Computed values

- Rb3Bi3Te2SSe3 (Cm, monoclinic): PBEsol+D3 m_e* 0.17 m_0
- Ba2RuInO6 (Fm-3m), +1% biaxial strain in the (111) plane: AM05 (remark: not the ground state) maximum site-projected spin moment 1.819 μB
- Al2NP (Pmn2_1, orthorhombic), biaxial ε_∥ = -1.5%, (001) plane: r2SCAN0 calculated lowest direct bandgap 2.048 eV
- Cs3CuF6 (P-1), at 2 GPa: HSE06 longest Cs–X distance (X = first-shell neighbor) 3.311 Å, ΔV/V_0 -5.367 %
- Y2AuZn (Pm, monoclinic): r²SCAN volume 23.5 A^3/atom
- Mg3CdRh4Ge2 (Cm): PET-OMat-S (machine-learned potential) ΔH_f -0.46 eV per atom
- TlLiMg3O4 (Cm, monoclinic): DD-r2SCANH+SOC calculated band gap 4.69 eV
- ordered Mg0.5Zn0.5Se0.5Te0.5 (R3m, rhombohedral), biaxial ε_∥ = +0.8%, (0001) plane: PBEsol wavenumber of the lowest-lying optical phonon at the Brillouin zone centre (negative if imaginary) 47.30 cm^-1
- ilmenite-type sodium manganese trichloride: MACE-MPA-0 (machine-learned potential) (remark: without LO-TO splitting) highest phonon wavenumber at q = 0 (without LO–TO splitting) 218 cm^-1
- eta-AuSn4 (Ccce), +1.6% uniaxial strain along [100]: PBEsol (remark: doubtful) elastic strain energy 0.912 meV/atom
- silica (SiO2) (C2, monoclinic), biaxial ε_∥ = -2.4%, (010) plane: HISS wavenumber of the lowest-lying optical phonon at the Brillouin zone centre (negative if imaginary) 37.11 cm^-1
- Mg7Ga (P-6m2): SCAN ΔH_f -0.04 eV per atom
- Sn3GeO8 (P-4m2), +2% biaxial strain in the (110) plane: PBEsol volume 13.2 A^3/atom
- BeZnSeTe (P3m1): LDA volume 21.4 A^3/atom
- ordered K2Se0.5S2.5 (Cm, monoclinic): r²SCAN (remark: doubtful) harmonic mean of the directional hole effective masses 2.418 m_0
- RbMgCsF4 (I4mm): PBEsol ΔH_f -3.10 eV per atom
- Na3AgI3Br (Pm-3m, cubic): vdW-DF-cx m_e* 0.22 m_0
- lithium arsenate (Li3AsO4) (I-42m, tetragonal): r2SCAN+D3(BJ) (remark: doubtful: it includes the strain energy of another functional's geometry) ΔH_f -2.11 eV per atom; vs experiment: Li3AsO4 (orthorhombic, Pmn21): formation enthalpy -1623.4 kJ/mol, or -2.1032 eV/atom (298 K)
- Sc2InN3 (C2/m, monoclinic): GW (G0W0 from PBE) calculated band gap 1.80 eV
- AgNi2VS4 (P-42m, tetragonal), -1.2% axial strain in the [110] direction: PBEsol electronic DOS in a window of about ±0.2 eV centered on the Fermi energy 0.809 states/eV per atom, spin polarization near the Fermi level -42.95 %, maximum site-projected spin moment 0.485 μB, elastic strain energy 0.304 meV/atom, uniaxial stress (+ tensile, − compressive) -0.409 GPa
- Cs2AcLaSe4 (P2/m): SCAN+rVV10 (remark: doubtful) m_e* 0.53 m_0
- ZrTiAg (I4mm, tetragonal): TM ΔH_f -0.05 eV per atom
- K2PbSnP2 (P3m1, trigonal): HSE06 calculated lowest direct bandgap 1.100 eV
- ordered In0.5Al0.5Sb (P-4m2, tetragonal), +1.6% equibiaxial strain in (001), other strain components zero: HSE06 calculated lowest direct bandgap 0.948 eV, elastic strain energy 5.606 meV/atom, avg. in-plane stress (+ = tension) 1.690 GPa